DFT results

Task: estimate the DFT-LDA result for paraelectric hexagonal GaYO3.
Answer: computed band gap E_g 2.53 eV

Task: estimate the GGA-PBEsol result for cubic Co2Zr (Fd-3m, cubic) (remark: without LO-TO splitting).
Answer: highest-frequency Γ mode without LO–TO splitting 313 cm^-1

Q: What does DFT-LDA give for Si2CGe (P-6m2) (at 3 GPa)?
A: The mean atomic volume is 17.4 Å3/atom.

Task: estimate the SevenNet-0 (machine-learned potential) result for ZnPtSe2 (P-3m1).
Answer: formation energy -0.30 eV/atom